formula	space group	theory	average DOS within approximately ±0.2 eV of the Fermi level [states/eV per atom]	avg. Fermi velocity vF [10⁵ m/s]
ordered Hf0.5Zr0.5N	P-3m1, trigonal	SCAN	0.325	4.317